Computed values

Within harmonic transition-state theory on r²SCAN+rVV10//rev-vdW-DF2, the reaction Ru(acac)2(CO)2* → Ru(acac)2(CO)* + CO* on Ru(0001) precovered with 1.9 acac per nm² (1.59 nm² cell, acac: acetylacetonate) (remark: the same calculation in rev-vdW-DF2 missed its lab check on clean surfaces' barriers; the saddle has no imaginary mode on a rigid slab; may be too fast, as any rise to the separated fragments isn't counted) is found to have a log₁₀ of the forward rate constant kf (s⁻¹) at 200 °C of 3.4, a log₁₀ of the forward rate constant kf (s⁻¹) at 300 °C of 5.0 and a log₁₀ of the forward rate constant kf (s⁻¹) at 400 °C of 6.1.
Within harmonic transition-state theory on rev-vdW-DF2, the reaction CH3C(O)CHCHCHCH* + O* → CH3C(O)CHCHCHC* + OH* on Rh(211) (remark: this method missed its lab check on barriers) is found to have a log10 of the forward rate constant in s⁻¹ at 200 °C, per site at unit coverages of 7.6, a log10 of the forward rate constant in s⁻¹ at 300 °C, per site at unit coverages of 8.5, a log10 of the forward rate constant in s⁻¹ at 400 °C, per site at unit coverages of 9.2 and a lg(k_rev/s⁻¹) at 300 °C, site-normalised, unit coverages of 1.9.
Within harmonic transition-state theory on optB88-vdW//rev-vdW-DF2, splitting of chemisorbed CH2N into adsorbed CH2 and a nitrogen adatom on Al-terminated θ-CuAl2(001) (remark: the same calculation in rev-vdW-DF2 missed its lab check on barriers) is found to have a log₁₀ of the forward rate constant kf (s⁻¹) at 200 °C of 3.3, a log₁₀ of the forward rate constant kf (s⁻¹) at 300 °C of 5.1, a log₁₀ of the forward rate constant kf (s⁻¹) at 400 °C of 6.3 and a lg(k_rev/s⁻¹) at 300 °C, site-normalised, unit coverages of -4.4.
the reaction chain-C6* → 2 CCC* on Si-terminated tetragonal MoSi2(112) (chain-C6: a chain of bare carbon atoms) was studied in harmonic transition-state theory on RPBE//rev-vdW-DF2, where its log₁₀ of the forward rate constant kf (s⁻¹) at 200 °C equals -13.4, its log₁₀ of the forward rate constant kf (s⁻¹) at 300 °C equals -8.6 and its log₁₀ of the forward rate constant kf (s⁻¹) at 400 °C equals -5.3.
Within harmonic transition-state theory on optB88-vdW//rev-vdW-DF2, P2* → 2 P* on Al/Ir-terminated IrAl(110) (remark: the same calculation in rev-vdW-DF2 missed its lab check on barriers; an adsorbate's atoms are at most weakly bonded to each other; no saddle, and the path may rise further) is found to have a log₁₀ of the forward rate constant kf (s⁻¹) at 200 °C of 12.1, a log₁₀ of the forward rate constant kf (s⁻¹) at 300 °C of 12.2 and a log₁₀ of the forward rate constant kf (s⁻¹) at 400 °C of 12.3.
the step in which adsorbed AlH(CH3)2Cl and adsorbed ScCl2 react to give adsorbed Al(CH3)2Cl and adsorbed ScHCl2 on Al/Sc-terminated Al3Sc(111) was studied in harmonic transition-state theory on RPBE//rev-vdW-DF2 (remark: the barrier may be too low, as DFT didn't follow the whole path; a lower minimum lies just before the saddle), where its log10 of the forward rate constant in s⁻¹ at 200 °C, per site at unit coverages equals 12.4, its log10 of the forward rate constant in s⁻¹ at 300 °C, per site at unit coverages equals 12.3 and its log10 of the forward rate constant in s⁻¹ at 400 °C, per site at unit coverages equals 12.3.
Within harmonic transition-state theory on r²SCAN+rVV10//rev-vdW-DF2, the elementary step BHOC(CH3)(CHC(CH3)(O))* → BOC(CH3)(CHC(CH3)(O))* + H* over the Mo(321) slab (remark: the same calculation in rev-vdW-DF2 missed its lab check on barriers) is found to have a log₁₀ of the forward rate constant kf (s⁻¹) at 200 °C of 11.9, a log₁₀ of the forward rate constant kf (s⁻¹) at 300 °C of 12.1, a log₁₀ of the forward rate constant kf (s⁻¹) at 400 °C of 12.3 and a lg(k_rev/s⁻¹) at 300 °C, site-normalised, unit coverages of 9.7.
C2H5* → CH3CH* + H* on Al/Ni-terminated NiAl(110) was studied in harmonic transition-state theory on RPBE//rev-vdW-DF2, where its log₁₀ of the forward rate constant kf (s⁻¹) at 200 °C equals 3.3, its log₁₀ of the forward rate constant kf (s⁻¹) at 300 °C equals 5.0, its log₁₀ of the forward rate constant kf (s⁻¹) at 400 °C equals 6.1 and its lg(k_rev/s⁻¹) at 300 °C, site-normalised, unit coverages equals 9.7.
Within harmonic transition-state theory on r²SCAN+rVV10//rev-vdW-DF2, the elementary step CH3CH* → CH3C* + H* over the silicon-terminated (021) facet of C49-phase TiSi2 (axis convention a < c < b) (remark: the same calculation in rev-vdW-DF2 missed its lab check on barriers) is found to have a log₁₀ of the forward rate constant kf (s⁻¹) at 200 °C of 6.3, a log₁₀ of the forward rate constant kf (s⁻¹) at 300 °C of 7.5, a log₁₀ of the forward rate constant kf (s⁻¹) at 400 °C of 8.3 and a lg(k_rev/s⁻¹) at 300 °C, site-normalised, unit coverages of 2.7.
the reaction Ru(C6H6)(chd)* → Ru(cyclo[CH2CHCHCHCHCH])(C6H6)* + H* on Ru/Si-terminated CsCl-type RuSi(110) (chd: 1,3-cyclohexadiene) was studied in harmonic transition-state theory on rev-vdW-DF2 (remark: this method missed its lab check on barriers), where its log₁₀ of the forward rate constant kf (s⁻¹) at 200 °C equals 7.6, its log₁₀ of the forward rate constant kf (s⁻¹) at 300 °C equals 8.5, its log₁₀ of the forward rate constant kf (s⁻¹) at 400 °C equals 9.2, its lg(k_rev/s⁻¹) at 300 °C, site-normalised, unit coverages equals 2.8 and its log10 of the reactive sticking coefficient at 300 °C equals -2.0.
the Langmuir–Hinshelwood step N(CH3)2* + N2H4* → HN(CH3)2* + NH2NH* on W(110) was studied in harmonic transition-state theory on r²SCAN+rVV10//rev-vdW-DF2 (remark: the same calculation in rev-vdW-DF2 missed its lab check on barriers), where its log10 of the forward rate constant in s⁻¹ at 200 °C, per site at unit coverages equals 7.0, its log10 of the forward rate constant in s⁻¹ at 300 °C, per site at unit coverages equals 8.0, its log10 of the forward rate constant in s⁻¹ at 400 °C, per site at unit coverages equals 8.7 and its lg(k_rev/s⁻¹) at 300 °C, site-normalised, unit coverages equals 3.1.
the bond scission of adsorbed CH2CH that gives C2H2* and H* on nickel (111) was studied in harmonic transition-state theory on r²SCAN+rVV10//rev-vdW-DF2 (remark: the same calculation in rev-vdW-DF2 missed its lab check on barriers), where its log₁₀ of the forward rate constant kf (s⁻¹) at 200 °C equals 10.8, its log₁₀ of the forward rate constant kf (s⁻¹) at 300 °C equals 11.2, its log₁₀ of the forward rate constant kf (s⁻¹) at 400 °C equals 11.4 and its lg(k_rev/s⁻¹) at 300 °C, site-normalised, unit coverages equals 4.8.
the reaction CH3N(CH3)CHCH(CH3)O* → CH3CHCHN(CH3)CH3* + O* on Ni/Si-terminated NiSi(111) was studied in harmonic transition-state theory on RPBE//rev-vdW-DF2, where its log₁₀ of the forward rate constant kf (s⁻¹) at 200 °C equals 2.9, its log₁₀ of the forward rate constant kf (s⁻¹) at 300 °C equals 4.8, its log₁₀ of the forward rate constant kf (s⁻¹) at 400 °C equals 6.1 and its lg(k_rev/s⁻¹) at 300 °C, site-normalised, unit coverages equals -3.8.
Within harmonic transition-state theory on optB88-vdW//rev-vdW-DF2, the dissociation of adsorbed MoO(NH)Cl into adsorbed MoO(NH) and Cl on Mo/N-terminated β-Mo2N(001) (remark: the same calculation in rev-vdW-DF2 missed its lab check on barriers; the program warned about an electronic state) is found to have a log₁₀ of the forward rate constant kf (s⁻¹) at 200 °C of 10.0, a log₁₀ of the forward rate constant kf (s⁻¹) at 300 °C of 10.6, a log₁₀ of the forward rate constant kf (s⁻¹) at 400 °C of 10.9 and a lg(k_rev/s⁻¹) at 300 °C, site-normalised, unit coverages of 6.4.
Within harmonic transition-state theory on RPBE//rev-vdW-DF2, the reaction Ti(CH3C(CH2)CH3)(CH3)Cl2* → Ti(CH3)Cl2* + CH3C(CH2)CH3* on Al-terminated γ-TiAl(110) (remark: no saddle, as the path falls straight to the products) is found to have a log₁₀ of the forward rate constant kf (s⁻¹) at 200 °C of 13.0, a log₁₀ of the forward rate constant kf (s⁻¹) at 300 °C of 13.1 and a log₁₀ of the forward rate constant kf (s⁻¹) at 400 °C of 13.1.
SiCl2SiCl3* → SiCl3* + SiCl2* on Si-terminated PtSi(011) (b < a < c) was studied in harmonic transition-state theory on r²SCAN+rVV10//rev-vdW-DF2 (remark: the same calculation in rev-vdW-DF2 missed its lab check on barriers; the saddle is mainly another motion than the bond's breaking; further bonds break past the saddle), where its log₁₀ of the forward rate constant kf (s⁻¹) at 200 °C equals 3.9, its log₁₀ of the forward rate constant kf (s⁻¹) at 300 °C equals 5.4, its log₁₀ of the forward rate constant kf (s⁻¹) at 400 °C equals 6.4 and its lg(k_rev/s⁻¹) at 300 °C, site-normalised, unit coverages equals 0.6.